Simulation summary

rev-vdW-DF2 run on bare Ir(111) surface, ordered monolayer of the carboxylic acid C12H24O3 (R-COOH → RCOO* + ½ H2, R = 11-hydroxyundecyl), packing density 4.49 molecules/nm², 2 per supercell (remark: not checked against measurements) finished: Φ_bare = 5.78 eV
optB88-vdW on rev-vdW-DF2 geometries run on bare Ni(111) surface, ordered monolayer of the thiol C11H24S (R-SH → RS* + ½ H2, R = undecyl), packing density 5.5 molecules/nm², 2 per supercell (remark: not checked against measurements; noisy by about 0.05 eV) finished: Φ_bare = 5.39 eV